Simulation summary

- Co(110) surface (Fm-3m), 15.0 Å thin film: CHGNet 0.3.0 (machine-learned potential) surface energy 1.7 J/m²; vs lab value: Co (Fm-3m): mean surface energy 2.282 J/m² (high temperature, near melting point)
- In<sub>3</sub>PAsSb(010) surface (Cm), 4.4 Å thin film: PBEsol electron affinity 3.6 eV
- I-Cu<sub>2</sub>WS<sub>4</sub>, ultrathin sheet, 2 monolayers: PBE+D3(BJ) cleavage energy 0.4 J/m²
- Mg<sub>3</sub>Cd<sub>2</sub>Zn<sub>3</sub>S<sub>8</sub> (Cmm2): PBEsol formation energy -1.0 eV per atom
- InAlPAs (R3m), (11-20) surface, 6.1 Å film: PBEsol electron affinity 4.9 eV
- NbMoWS6 (P1): PBE+D3(BJ) density 5.978 g/cm³, mean distance to the nearest neighbour 2.409 Å, lattice constant a 5.561 Å, lattice constant b 5.562 Å, lattice constant c 6.145 Å, mean distance from W to its 6 nearest neighbours 2.405 Å
- Ga<sub>2</sub>NP (P3m1), Ge at the P position, 1 in every 9 substituted: LDA (remark: doubtful: it includes the strain energy of another functional's geometry) substitution energy 1.5 eV
- Li4SrP2 (R-3m), (10-10) surface, 3.7 Å film: PBEsol mean distance to the nearest neighbour 2.428 Å, distance between the film's outermost nuclei 5.000 Å, shortest distance between two atoms 2.248 Å
- MgCdZn2Ge2O8 (Imm2): RPBE (remark: doubtful: it includes the strain energy of another functional's geometry) energy of mixing from CdZnGeO4 and MgZnGeO4 in the Imma structure 13.04 meV/atom
- α-GeTe (R3m), (11-20) surface, 8.4 Å film: r2SCAN mean distance to the nearest neighbour 2.758 Å, distance between the film's outermost nuclei 6.402 Å, shortest distance between two atoms 2.739 Å
- TiSi, slab model of the (001) surface, roughly 10 Å in thickness, outermost Si sites occupied by Cu: PBE magnetic moment 0.1 μB per atom
- rock salt PbS, Sb at the Pb position, 1 in every 16 substituted: LDA computed widest gap near the Fermi level 0.415 eV, computed gap between filled and empty levels 0.000 eV; vs lab value: undoped PbS (Fm-3m): band gap 0.4 eV (bulk)
- Al12P9Sb2As (Cm), neutral P-on-Al antisite (site 8 of 8), 24-atom cell: r2SCAN mean outward shift of the defect site's first shell of neighbours 0.047 Å, largest shift of a host atom 0.137 Å
- VCoAg (Imm2): PBE (remark: doubtful) volume 14 Å³ per atom
- rock salt HfN(001) surface (Fm-3m), 6.7 Å thin film: BLYP (remark: doubtful: it includes the strain energy of another functional's geometry) surface energy 1.1 J/m²
- PtNiGeSi (Pmn21), (100) surface, 5.3 Å film: PBEsol surface energy 1.6 J/m²